DFT results

Sr2CuN2O8 (C2/m) was studied in PBEsol, where its reflectance at 589 nm equals 13.22 %, its optical constant n at 589 nm equals 1.887, its optical extinction coefficient at a wavelength of 589 nm equals 0.602, its optical constant n at 193 nm equals 1.996 and its optical extinction coefficient at a wavelength of 193 nm equals 0.517.

Within LAK, WMo2O8 (P-3m1) is found to have a reflectance at 589 nm of 29.07 %, an optical constant n at 589 nm of 1.038, an optical extinction coefficient at a wavelength of 589 nm of 1.304, an optical constant n at 193 nm of 1.915 and an optical extinction coefficient at a wavelength of 193 nm of 1.149.

Within r2SCAN, W3CrMn8 (P3m1) is found to have a reflectance at 589 nm of 62.92 %, an optical constant n at 589 nm of 3.191, an optical extinction coefficient at a wavelength of 589 nm of 4.106, an optical constant n at 193 nm of 1.016 and an optical extinction coefficient at a wavelength of 193 nm of 2.688.

IrB2 (Pmmn) (at 10 GPa) was studied in r2SCAN, where its reflectance at 589 nm equals 55.76 %, its optical constant n at 589 nm equals 2.462, its optical extinction coefficient at a wavelength of 589 nm equals 3.205, its optical constant n at 193 nm equals 2.244 and its optical extinction coefficient at a wavelength of 193 nm equals 1.697.

InB3NP3 (Pm) (under 12 GPa) was studied in SOGGA, where its reflectance at 589 nm equals 49.54 %, its optical constant n at 193 nm equals 1.776 and its optical extinction coefficient at a wavelength of 193 nm equals 2.523.

boron monosulfide (BS) (Fmm2) (lattice parameters set to BSe values) was studied in rev-vdW-DF2, where its reflectance at 589 nm equals 21.41 %, its optical constant n at 589 nm equals 2.722, its optical extinction coefficient at a wavelength of 589 nm equals 0.000, its optical constant n at 193 nm equals 2.350 and its optical extinction coefficient at a wavelength of 193 nm equals 2.475.

Within OFR2, Cu5Al2 (I4/mmm) (under 2.5 GPa) is found to have a reflectance at 589 nm of 63.43 %, an optical constant n at 589 nm of 1.382, an optical extinction coefficient at a wavelength of 589 nm of 3.073, an optical constant n at 193 nm of 1.278 and an optical extinction coefficient at a wavelength of 193 nm of 1.956.

Within r2SCAN, In3B3PSb5 (Pmm2) is found to have a reflectance at 589 nm of 69.37 %, an optical constant n at 589 nm of 3.505, an optical extinction coefficient at a wavelength of 589 nm of 5.047 and an optical extinction coefficient at a wavelength of 193 nm of 2.368.

NdRh6Ge4 (P-6m2) (under 8 GPa) was studied in r2SCAN, where its reflectance at 589 nm equals 52.93 %, its optical constant n at 589 nm equals 3.447, its optical extinction coefficient at a wavelength of 589 nm equals 3.085, its optical constant n at 193 nm equals 1.871 and its optical extinction coefficient at a wavelength of 193 nm equals 1.948.

Within PBEsol, In5Sb3S3 (Pmm2) is found to have a reflectance at 589 nm of 36.75 %, an optical constant n at 589 nm of 3.779, an optical extinction coefficient at a wavelength of 589 nm of 1.029, an optical constant n at 193 nm of 1.052 and an optical extinction coefficient at a wavelength of 193 nm of 1.805.

trirutile zinc tantalate (ε_biax = +1.5% in the (100) plane) was studied in HSE06+BSE, where its reflectance at 589 nm equals 16.95 % and its optical constant n at 589 nm equals 2.400.

WCoCu (I4mm) was studied in r2SCAN, where its reflectance at 589 nm equals 56.03 %, its optical constant n at 589 nm equals 4.582 and its optical constant n at 193 nm equals 1.467.

magnesium indium selenide (MgIn2Se4) (I422) (under 4 GPa) was studied in PBEsol, where its reflectance at 589 nm equals 39.88 %, its optical extinction coefficient at a wavelength of 589 nm equals 0.796, its optical constant n at 193 nm equals 1.659 and its optical extinction coefficient at a wavelength of 193 nm equals 2.307.

Within PBEsol, AgSc2CSn (P4/mmm) is found to have a reflectance at 589 nm of 44.80 %, an optical constant n at 589 nm of 3.072, an optical extinction coefficient at a wavelength of 589 nm of 2.384, an optical constant n at 193 nm of 1.453 and an optical extinction coefficient at a wavelength of 193 nm of 1.683.

Within LDA, Ni5AlSe2 (I4/mmm) (+2.25% biaxial strain in the (001) plane) is found to have a reflectance at 589 nm of 59.59 %, an optical constant n at 589 nm of 2.717, an optical extinction coefficient at a wavelength of 589 nm of 3.616, an optical constant n at 193 nm of 1.766 and an optical extinction coefficient at a wavelength of 193 nm of 1.605.

Within HSE06, Lu2O3 (Cmcm) (-3% biaxial strain in the (010) plane) is found to have a reflectance at 589 nm of 11.87 %, an optical constant n at 589 nm of 2.051, an optical extinction coefficient at a wavelength of 589 nm of 0.000, an optical constant n at 193 nm of 2.439 and an optical extinction coefficient at a wavelength of 193 nm of 0.279. In the lab, unstrained Lu2O3 (C, Ia-3) shows a refractive index of 1.927 (at 589 nm).

Mn3Fe3Ga2 (Pmmm) was studied in r2SCAN (remark: doubtful), where its reflectance at 589 nm equals 60.12 %, its optical constant n at 589 nm equals 3.068, its optical extinction coefficient at a wavelength of 589 nm equals 3.772, its optical constant n at 193 nm equals 1.663 and its optical extinction coefficient at a wavelength of 193 nm equals 1.736.

Within r2SCAN, MgHg3S2Se2 (R3m) (ε_biax = +2% in the (0001) plane) is found to have a reflectance at 589 nm of 25.03 %, an optical constant n at 589 nm of 2.847, an optical extinction coefficient at a wavelength of 589 nm of 0.625, an optical constant n at 193 nm of 2.225 and an optical extinction coefficient at a wavelength of 193 nm of 1.516.

Within PBEsol, Sc2MnTeO8 (Cmmm) (ferromagnetic order) (remark: doubtful: two programs disagree under PBEsol) is found to have a reflectance at 589 nm of 23.34 % and an optical extinction coefficient at a wavelength of 193 nm of 1.400.

In2Al2NAs3 (P3m1) was studied in v2-sregTM, where its reflectance at 589 nm equals 30.47 %, its optical constant n at 589 nm equals 3.412, its optical extinction coefficient at a wavelength of 589 nm equals 0.403, its optical constant n at 193 nm equals 1.402 and its optical extinction coefficient at a wavelength of 193 nm equals 2.419.

LuScC3N6 (Cm) was studied in HSE06+BSE, where its reflectance at 589 nm equals 17.19 % and its optical constant n at 589 nm equals 2.417.

Within PBEsol, Zr2Ta2NbNi (C2/m) is found to have a reflectance at 589 nm of 62.88 %, an optical constant n at 589 nm of 2.997, an optical extinction coefficient at a wavelength of 589 nm of 4.040, an optical constant n at 193 nm of 1.326 and an optical extinction coefficient at a wavelength of 193 nm of 2.574.

Within LAK, cubic perovskite barium bismuth oxide (under 2 GPa) is found to have a reflectance at 589 nm of 1.496 %, an optical constant n at 589 nm of 1.252, an optical extinction coefficient at a wavelength of 589 nm of 0.112, an optical constant n at 193 nm of 2.322 and an optical extinction coefficient at a wavelength of 193 nm of 0.785.

Hf2Ni4ZnGa (P-3m1) (uniaxial strain ∥ [1-100]: +1.6%) was studied in LAK, where its reflectance at 589 nm equals 46.02 %, its optical constant n at 589 nm equals 2.555, its optical extinction coefficient at a wavelength of 589 nm equals 2.509, its optical constant n at 193 nm equals 1.436 and its optical extinction coefficient at a wavelength of 193 nm equals 2.223.